DFT results

| formula | symmetry | functional | theoretical onset above band gap [eV] | onset of direct absorption at 10 per μm [eV] | direct absorption at 589 nm [per μm] | efficiency of an ideal solar cell 0.5 μm thick by direct absorption [%] |
|---|---|---|---|---|---|---|
| LiBiGe3Te5 | R3m | r2SCAN shifted to the HSE06 gap+SOC | 0.24 | 1.12 | 94 | 8.8 |